Simulation summary

Calculations on rhombohedral Na2Li2Cu4S5 (space group R-3m, rhombohedral) with r²SCAN+rVV10 yield a magnetic moment per atom of 0.00 μB per atom.